{"formula": "Sc4In2CN", "sg": "P-3m1", "xc": "r2SCAN", "formation energy from the elements [eV atom⁻¹]": -1.0}
{"formula": "LuNiGa", "sg": "P-6m2", "xc": "HSE06", "remark": "doubtful: it includes the strain energy of another functional's geometry", "formation energy from the elements [eV atom⁻¹]": -0.6}
{"formula": "Nb3Ru", "sg": "Pm-3n", "xc": "SCAN+rVV10", "formation energy from the elements [eV atom⁻¹]": -0.3}
{"formula": "ZrTeS4", "sg": "P2/m", "xc": "PET-MAD-S 1.6+D3(BJ) (machine-learned potential)", "formation energy from the elements [eV atom⁻¹]": -1.0}